Calculated properties

* Al(iPr-amd)I adsorbed on Al-terminated NiAl(100), iPr-amd: N,N'-diisopropylacetamidinate: rev-vdW-DF2 (remark: some starts fell apart, so it may be short-lived) d_max(C-N) within the adsorbate 1.58 Å, d_Al–I of the adsorbed species 2.58 Å